Calculated properties

[HSE06] CdHgC₄N₄Se₂S₂ (C2, monoclinic) (remark: doubtful: it includes the strain energy of another functional's geometry): formation energy referenced to the I-4 phases of CdHgC₄N₄Se₄ and CdHgC₄N₄S₄ = -0.027 meV per atom